First-principles data

| Compound | Space group | Case | Method | Remark | Calculated band gap [eV] |
|---|---|---|---|---|---|
| InScN2 | I-42d | - | DD-RSH-CAM | - | 3.1 |
| SrAgP | P63/mmc | - | r2SCAN+D3(BJ) | - | 0.6 |
| Zn<sub>3</sub>CdMgSe<sub>5</sub> | R3m | - | vdW-DF-cx | - | 0.9 |
| SnSiO<sub>3</sub> | R-3 | using the ZnSiO<sub>3</sub> cell parameters | GW (G0W0@HSE06) | doubtful: a control may not isolate what it is meant to, or may not be quite as described | 1.7 |